Computed values

## V$_3$Ti$_2$B$_2$N$_3$ [Cmmm]
r2SCAN results
net magnetic moment μ: 0.00 μB per atom

## polar orthorhombic HfO$_2$ [Pca2$_1$]
HSE06 results
E$_f$: -3.61 eV/atom
observed: HfO2 (monoclinic, P21/c): formation enthalpy = -1144.7 kJ/mol, or -3.9547 eV/atom (298 K)

## V$_8$Sc$_{12}$C$_{19}$ [R3m]
r2SCAN results
crystal density: 4.40 g/cm^3
energy relative to competing phases: 31 meV/atom
cohesive energy: 6.52 eV/atom
total density of states (TDOS) at E$_F$: 0.32 per eV per atom

## Ru$_5$Ti$_3$B$_2$ (110) [P4/mbm]
r2SCAN results
vacuum work function: 3.80 eV